Simulation summary

Within r²SCAN, rutile GeO2 in P42/mnm is found to have a computed band gap E<sub>g</sub> of 1.88 eV. In experiments on GeO2 (P42/mnm), the band gap is 4.68 eV (rutile).

Within GGA-PBE, MgCdZn2S4 in P3m1 (+0.75% uniaxial strain along [11-20]) is found to have a directional harmonic mean hole mass ⟨1/m<sub>h</sub>*⟩⁻¹ of 0.529 m_e, a strain energy per atom of 0.206 meV per atom and an axial stress under uniaxial loading (tensile positive) of 0.512 GPa.